First-principles data

Crystal & Space group & Case & Method & Remark & Hole mass (harmonic mean over directions) [m_e] \\
\hline
Cs2Pt3S2Se2 & Fmm2 & - & LAK & - & 0.992 \\
Mg3ZnS3Se & Pmm2 & -3% biaxial strain in the (001) plane & PW91 & doubtful & 0.820 \\
KInPI & No. 160 & - & DFT-PBE & doubtful & 0.294 \\
Mg2SSe & No. 115 & - & DFT-PBEsol & doubtful & 0.598 \\